Compound  Symmetry  System  Functional  Remark  ΔE_f [eV per atom]  observed
antifluorite Mg2Sn  Fm-3m  -  PET-OMat-S (machine-learned potential)  -  -0.2  formation enthalpy = -18.3 kcal/mol (298 K)
LaAl2Ge2  P-3m1  -  PBEsol  doubtful: it includes the strain energy of another functional's geometry  -0.5  -
MgZnO2  R3m  -  PBEsol  -  -2.1  -
Na3HF2  C2/m  -  PET-MAD-S 1.6 (machine-learned potential)  -  -2.1  -
Hg4Zn6Te5SSe4  Pm  -  PBEsol  doubtful: it includes the strain energy of another functional's geometry  -0.3  -
Mg2SnGeO6  R3  -  PBE+D3(BJ)  -  -2.1  -
Mo4S4Se3Te  Pm  -  r²SCAN+D3(BJ)  -  -0.8  -
Zn3SO2  Cmc2_1  -  MACE-MPA-0 (machine-learned potential)  -  -1.3  -
HfNb2Zr3Zn6  Cmm2  -  SevenNet-0 (machine-learned potential)  -  -0.1  -
Mn2IrAu  P4/mmm  -  PBEsol  not the ground state; doubtful  0.1  -
Hf2SnS6  C2/m  ultrathin sheet, 1 layer thick  PBEsol  doubtful: it includes the strain energy of another functional's geometry  -1.2  -
chlorargyrite (AgCl)  -  -  PBEsol  -  -0.4  formation enthalpy = -127 kJ/mol (cubic, 298 K)
NaAgSc2Te3Se  P4/mmm  -  MS2  doubtful: it includes the strain energy of another functional's geometry  -1.0  -
ε-TaN  P-62m  -  MACE-MPA-0 (machine-learned potential)  -  -1.0  TaN (phase not stated): formation enthalpy = -58.2 kcal/mol (298 K)
Al3InP4  P-43m  -  SevenNet-0 (machine-learned potential)  -  -0.5  -
Ru2SnSeS2  Pc  -  PET-MAD-S 1.6 (machine-learned potential)  -  -0.5  -
TiGeSi2N4O2  P1  -  LDA  doubtful: it includes the strain energy of another functional's geometry  -1.6  -
InBi  Immm  -  r²SCAN  -  0.0  -
Au4Pb2As2PSb  Cm  -  PET-MAD-S 1.6 (machine-learned potential)  -  0.0  -
Ge4ZrNbTi2O16  I222  -  PBEsol  -  -2.3  -
half-Heusler ScNiSb  -  -  PBEsol  -  -1.0  -
BiSbSeTe2  Pm  -  r²SCAN+D3(BJ)  -  -0.2  -
Si3Ge5  P-43m  -  PBE  -  0.0  -
InGaAlAs3  Pm  -  PET-OMat-S (machine-learned potential)  -  -0.3  -
PtNi6  C2/m  -  PBEsol  -  0.0  -
HfZr2S6  C2/m  -  LDA  doubtful: it includes the strain energy of another functional's geometry  -1.7  -
TiN  -  -  WC  doubtful: it includes the strain energy of another functional's geometry  -2.2  formation enthalpy = -338.1 kJ/mol, or -1.752 eV/atom (cubic, 298 K)
CaY2Te2Se2  P2/m  -  RPBE  -  -1.7  -
SrMgSe2  P4/mmm  -  PET-OMAD-S (machine-learned potential)  -  -1.5  -
LiCuS  P4_2/mmc  -  PET-OMat-S (machine-learned potential)  -  -0.7  -
TaWMo2Si8  Cmm2  -  PBEsol  -  -0.5  -
CoNi2Si6  P-3m1  -  PBEsol  -  -0.5  -